crystal  symmetry  system  functional  direction-averaged κL (20 nm grains, 300 K, HSE06 phonon BTE, one element's mass modified) [W/m-K]
CaCo₂O₄  #62  temperature: 300, grain: 20, mass of: Co, mass: 27.0  Boltzmann equation in the hybrid HSE06, with Co's mass set to 27  11.62